Computed values

Compound	Symmetry	Method	Result
Ba2ZnGe (barium zinc germanide)	P21/m	r2SCAN	average Ba Bader charge 1.14 e; average Zn Bader charge -0.68 e; average Ge Bader charge -1.59 e
W2Se3S	P-6m2	r2SCAN + SOC	spin-orbit-induced spin splitting in the valence band 0.00 meV; conduction band spin-splitting energy 17 meV
Mn4Sb3	C2/m	r2SCAN	Mn 3d PDOS per atom integrated over occupied states 5.6; DOS-weighted average of E − EF over occupied Mn 3d states -3.34 eV; Sb 5s PDOS per atom integrated over occupied states 1.8; DOS-weighted average of E − EF over occupied Sb 5s states -9.74 eV; Sb 5p PDOS per atom integrated over occupied states 4.0; DOS-weighted average of E − EF over occupied Sb 5p states -3.21 eV
Ag3BiF7 (silver bismuth fluoride)	Cm	r2SCAN	density of states effective mass for electrons 16 mₑ; conduction band effective density of states Nc at 300 K 1.6e+21 cm^-3; energy of the next same-spin conduction band above the lowest conduction band 2.99 eV; effective hole mass for density of states calculations 19 mₑ; effective density of states for holes at T = 300 K 2.2e+21 cm^-3; separation of the two highest valence bands in the VBM spin channel 0.17 eV
FeRhAu2 intermetallic	P4mm	r2SCAN	real part of the dielectric function at 633 nm -8.0; imaginary relative permittivity (2nk) at 633 nm 23
K3BiPu2S6	C2/m	r2SCAN+rVV10	enthalpy of formation -1.6 eV/atom
In2NpSbO8	Cmmm	r2SCAN shifted to the HSE06 gap	index of refraction for a-polarized light (589 nm) 2.09; refractive index along the b axis at 589 nm 1.91; nc(589 nm) 2.13
Cs2TlUCl8 (cesium thallium uranium chloride)	P2/m	HSE06	theoretical Eg (direct) 1.47 eV
NiCu3 intermetallic	R-3m	r2SCAN	atomic volume 11 Å3/atom
YPd2Zn intermetallic	Pmmn	r2SCAN	atomic volume 18 Å3/atom
Fe3Pd2Pt	Cmmm	r2SCAN	density of states at the Fermi energy including spin-orbit interaction 0.61 per eV per atom
Ba2GaIrO6 (barium gallium iridium oxide)	Fm-3m	r2SCAN	saturation magnetization 0.18 T; spin polarisation at the Fermi level -100 %
Sr3ZnON2	P4/mmm	r2SCAN	O quadrupolar coupling magnitude 1.36 MHz; highest ν_NQR(O) 0.409 MHz; EFG tensor eigenvalue Vzz for N 3.51 ×10²¹ V/m²; EFG asymmetry parameter η at the N site 0.00; N quadrupolar coupling magnitude 1.74 MHz; highest ν_NQR(N) 1.30 MHz
ZrPdSi3	P2/m	r2SCAN	volume-specific absorption cross-section σ_abs/V of a small sphere in H₂O (400–700 nm) 12 μm²/μm³; volume-specific absorption cross-section σ_abs/V of a small sphere in H₂O (700–1350 nm) 4.5 μm²/μm³
K3Sm2DyS6 (potassium samarium dysprosium sulfide)	C2/m	r2SCAN+rVV10	effective electron mass in the b direction 0.50 mₑ; electron effective mass along a 0.50 mₑ; conduction-band effective mass normal to the (001) plane 0.72 mₑ
Sr5Au2Sn intermetallic	I4/mcm	r2SCAN	elastic constant C11 52.7 GPa; elastic constant C12 23.7 GPa; elastic constant C13 24.4 GPa; elastic constant C33 33.7 GPa; elastic constant C44 16.9 GPa; elastic constant C66 18.8 GPa
Cr6GaAs (chromium gallium arsenide)	R-3	r2SCAN	plasma frequency 0.79 eV; vF,rms 1.37 ×10⁵ m/s; ρ·λ 138 ×10⁻¹⁶ Ω m²; ħω_p,min 0.70 eV; largest intraband plasma frequency 0.94 eV; ρ × λ (best axis) 91.2 ×10⁻¹⁶ Ω m²
C9H10N4O	P-1	r2SCAN+rVV10	EFG tensor eigenvalue Vzz for O 17.0 ×10²¹ V/m²; EFG asymmetry parameter η at the O site 0.75; O quadrupolar coupling magnitude 10.5 MHz; highest ν_NQR(O) 2.90 MHz
Te	Pm-3m	r2SCAN+rVV10	Te–Te nearest-neighbor distance 3.17 Å
Pd6Cu2Ag intermetallic	Fmmm	r2SCAN	minimum Pd–Cu interatomic distance 2.65 Å; minimum Pd–Ag interatomic distance 2.72 Å
Sr2Ag3Ga intermetallic	Pmm2	r2SCAN	shear elastic modulus 14.9 GPa; modulus of elasticity in tension 40.0 GPa; transverse contraction ratio 0.34; mass density 6.00 g/cm^3; incompressibility K 37.4 GPa; AU 0.58
NiPt9Cu2 intermetallic	P4/mmm	r2SCAN	net magnetization 0.0 Bohr magnetons per atom
Na4Ag3Br8	C2/m	r2SCAN+rVV10	plasma frequency 1.73 eV; vF,rms 2.47 ×10⁵ m/s; ρ·λ 46.6 ×10⁻¹⁶ Ω m²; ħω_p,min 1.47 eV; largest intraband plasma frequency 1.99 eV; ρ × λ (best axis) 36.0 ×10⁻¹⁶ Ω m²
C20H16Cd2N10O16	P-1	r2SCAN+rVV10	elastic constant C24 -0.1 GPa; elastic constant C25 4.3 GPa; elastic constant C26 -13.8 GPa; elastic constant C34 7.9 GPa; elastic constant C35 9.1 GPa; elastic constant C36 1.2 GPa